DFT-r2SCAN run on amorphous InGaZnO₄ with a low mass density of 5.53 g cm⁻³, O atom (bonded to 1 In, 1 Ga and 2 Zn; 3.24 Å from the defect) at interstitial H (charge -1; as H on metal; nearest metals Ga at 1.6 Å, Zn at 2.0 Å, Ga at 2.6 Å, Zn at 3.1 Å and In at 3.2 Å) (remark: not checked against measurements; a learned potential made the glass; usually not the lowest form at this charge; without the cell's charged background, about 0.2 eV higher per unit of positive charge; with the core hole its sign may differ) finished: initial-state O 1s core-level shift (CLS) from the mean O binding energy in the defect-free film = -0.09 eV, initial-state contribution to the O 1s binding energy shift, referenced to the same atom with no defect present = -0.18 eV